When the (010) facet of monoclinic Al2Te3 in Cc, no. 9 (19.0 Å slab) is calculated with sX-LDA, the valence band maximum below the vacuum level is 5.55 eV.
We ran hybrid DFT (HSE06) on the (110) facet of tetragonal Hg2STe in I-42d, no. 122 (4.4 Å slab) and found that its valence band maximum below the vacuum level is 5.72 eV.
When the (11-20) facet of rhombohedral MgPb3S2Se2 in R3m, no. 160 (6.2 Å slab) is calculated with DFT (r2SCAN), the valence band maximum below the vacuum level is 4.72 eV.
When the (001) facet of monoclinic GeO2 in P2_1/c, no. 14 (7.0 Å slab) is calculated with DFT (r2SCAN), the valence band maximum below the vacuum level is 8.04 eV.